{"compound": "Cd2Mg2S3Se", "space_group": "P4/mmm, no. 123", "method": "rMS-RPBEl", "enthalpy of formation [eV/atom]": -0.9}